r2SCAN+SOC predicts that WV$_{3}$Si$_{2}$C$_{2}$ (P3m1) has a DOS within ~0.2 eV of E$_{F}$ of 0.557 states/eV per atom.